We ran r²SCAN on the Hf5 N6 Ti1(001) surface (C2/m, No. 12) (half a plane of Hf termination above 3 N) and found that its surface energy σ is 2.9 J/m2.
We ran r²SCAN on the Au1 Cu1 Mg1 Rh1(111) surface (Pmmm, No. 47) (Au1 Cu1 Mg1 Rh1 termination above Au1 Cu1 Mg1 Rh1) and found that its surface energy σ is 1.4 J/m2.
When the (001) surface of K2PdS2 (Immm) (ending in K over PdS2) is calculated with r²SCAN, the surface energy σ is 0.4 J/m2.
We ran r²SCAN on the ordered Hf0.875Zr0.125O2(100) surface (P-1, No. 2) (2 O termination above 2 O and Hf2O2) and found that its surface energy σ is 1.7 J/m2.
When the Ba4 Ge1 S8 Si1(010) surface (Pmc2_1, No. 26) (Ba termination above 2 S) is calculated with r2SCAN+rVV10, the surface energy σ is 0.4 J/m2.
We ran r²SCAN on the (001) surface of YAlSi (Cmcm) (ending in half a plane of Al over YSi) and found that its surface energy σ is 1.3 J/m2.
We ran r²SCAN on the Ag1 La1 O2(11-20) surface (P6_3/mmc, No. 194) (Ag1 La1 O2 termination above Ag1 La1 O2) and found that its surface energy σ is 0.8 J/m2.
We ran r2SCAN+rVV10 on the Au2 Br11 Cs3(010) surface (P2_1/c, No. 14) (Br termination above half a plane of Br, Br, Cs, Br, Br, Au, half a plane of Br and Cs) and found that its surface energy σ is 0.2 J/m2.